Compound & Space group & Method & Remark & Result \\
\hline
TaNb$_2$AsO$_{10}$ & Amm2, No. 38 & r²SCAN & doubtful & mean electron mass 3.03 electron masses \\
AgAuSb & P4/nmm & WC & - & density of states within about 0.4 eV of the Fermi level 0.357 states/eV per atom \\